## amorphous InGaZnO4 of low density (4.75 g/cm³), O atom (bonded to 2 In and 1 Ga at 1.81 to 2.20 Å), defect-free, quenched sample 2
r²SCAN results
remark: such values missed their lab check; a learned potential made the glass
C_Q (e²qQ/h) of ¹⁷O: 4.41 MHz
η_Q: 0.79